First-principles data

Pt3 S4 Se4 Sn1 (Cm, no. 8) was studied in DFT (LDA) (remark: doubtful: it includes the strain energy of another functional's geometry), where its ΔH_f equals -0.40 eV per atom. Within DFT-HSE06, the (100) face of Fe3 Mn1 Ni3 Pt1 (Imm2, no. 44) (8.9 Å thick film) is found to have a theoretical energy band gap of 0.00 eV.